First-principles data

crystal	method	remark	energy of Ni in the substitutional position above its ground-state configuration there [eV]	E(Ni_Rh + V_Rh pair) − E(most stable Ni state there) [eV]
Ni diffusion in bulk Rh	RPBE	the same calculation in r2SCAN missed its lab check	0.00	1.68